First-principles data

| crystal | system | functional | remark | O-C distance in the transition state (breaking bond) [Å] | magnitude of the transition state's imaginary frequency (rigid slab) [cm-1] | net Bader charge on the adsorbate in the transition state [e] | zero-point correction to the forward barrier [eV] |
|---|---|---|---|---|---|---|---|
| loss of one O atom from adsorbed HCOOH to the Ru(0001) surface, leaving CHOH* and O*, at a CO precoverage of 5.9 per nm² | periodic surface cell of 1.02 square nanometres | rev-vdW-DF2 | - | 1.79 | 254 | -0.55 | -0.06 |
| loss of one O atom from adsorbed COOH to the Rh(211) surface, leaving COH* and O* | - | rev-vdW-DF2 | - | 2.00 | 398 | -0.67 | -0.09 |
| cyclo[CH(O)CHCH2CH2CHCH]* → chd* + O* on Ir(211) | chd: 1,3-cyclohexadiene | rev-vdW-DF2 | - | 1.90 | 266 | -0.65 | -0.04 |
| *HCOOH → *CHOH + *O on Mo(110) predosed with bromine to 5.3 atoms nm⁻² | periodic surface cell of 1.12 square nanometres | rev-vdW-DF2 | the barrier may be too high, as the path starts above the reactants' lowest state | 1.67 | 205 | -0.91 | -0.02 |